Within DFT (r2SCAN), intermetallic CaPt2In5 [Immm] is found to have a Pt 5d PDOS per atom integrated over occupied states of 9.1, an occupied Pt 5d band centre relative to EF of -3.45 eV, an In 5s PDOS per atom integrated over occupied states of 1.1, an occupied In 5s band centre relative to EF of -5.88 eV, an In 5p PDOS per atom integrated over occupied states of 2.1 and an occupied In 5p band centre relative to EF of -3.56 eV.
Within DFT (r2SCAN), sodium calcium uranium sulfide (Na2Ca3US6) [C2/m] is found to have a U 6d PDOS per atom integrated over occupied states of 2.4, a U 5f PDOS per atom integrated over occupied states of 2.9, an occupied U 5f band centre relative to the VBM of -0.78 eV, a S 3p PDOS per atom integrated over occupied states of 5.1 and an occupied S 3p band centre relative to the VBM of -2.54 eV.
Within r2SCAN+SOC, intermetallic Fe2Ni3Pt3 [Pmmm] is found to have a magneto-crystalline anisotropy energy density K_MCA of 1.38 MJ/m³, an anisotropy energy E_ani of 0.18 meV per magnetic atom, a μ₀H_a of 3.0 T, a hardness parameter κ of 1.12, a theoretical maximum energy product of 274 kJ/m³ and a magnetic polarization J (spin only) of 1.17 T.
cesium indium antimonide (CsInSb) [C2/m] was studied in r2SCAN+rVV10, where its calculated spin-orbit-corrected direct band-gap energy equals 0.55 eV.
Within DFT (r2SCAN), Tl(NO3)2 [P1] is found to have an average Tl Bader charge of 1.33 e, an average N Bader charge of 0.89 e and an average O Bader charge of -0.52 e.
intermetallic Mg6In5Ga [Cmmm] was studied in DFT (r2SCAN), where its 450 nm reflectance equals 82 %, its 550 nm reflectance equals 83 %, its 633 nm reflectance equals 77 % and its 650 nm reflectance equals 75 %.
Within DFT (r2SCAN), neptunium hafnium zirconium nitride (Np3HfZr2N6) [C2/m] is found to have a hafnium electric field gradient (Vzz) of 1.47 ×10²¹ V/m², an EFG asymmetry parameter η at the Hf site of 0.30, an absolute value of the nuclear quadrupole coupling constant of hafnium of 120 MHz, a max. NQR freq. (Hf) of 25.5 MHz, a zirconium electric field gradient (Vzz) of 0.87 ×10²¹ V/m² and an EFG asymmetry parameter η at the Zr site of 0.15.
Within DFT (r2SCAN), lanthanum gallium silicide (LaGaSi) [Pmma] is found to have an average atomic basin volume of lanthanum from Bader analysis of 23.4 Å³, an average atomic basin volume of gallium from Bader analysis of 22.1 Å³ and an average atomic basin volume of silicon from Bader analysis of 22.2 Å³.
intermetallic La5Zn2Ga [I4/mcm] was studied in DFT (r2SCAN), where its La 5d partial density of states at the Fermi level per eV per La atom equals 0.98, its La 4f partial density of states at the Fermi level per eV per La atom equals 0.10, its Zn 3d partial density of states at the Fermi level per eV per Zn atom equals 0.013, its Ga 4s partial density of states at the Fermi level per eV per Ga atom equals 0.019 and its Ga 4p partial density of states at the Fermi level per eV per Ga atom equals 0.44.
barium indium aluminum oxide (Ba2InAlO5) [P63/mmc] was studied in hybrid DFT (HSE06), where its calculated bandgap equals 3.4 eV.
intermetallic SrAu3Bi3 [P63/m] was studied in r2SCAN+rVV10, where its lightness (L*) equals 80, its color coordinate a* equals 2, its color parameter b* equals 1 and its C* (CIELAB color) equals 2.
intermetallic CoPt4Zn [P4/mmm] was studied in DFT (r2SCAN), where its single-crystal elastic constant C11 equals 414 GPa, its single-crystal elastic constant C12 equals 118 GPa, its single-crystal elastic constant C13 equals 185 GPa, its single-crystal elastic constant C33 equals 298 GPa, its single-crystal elastic constant C44 equals 90.7 GPa and its single-crystal elastic constant C66 equals 53.6 GPa.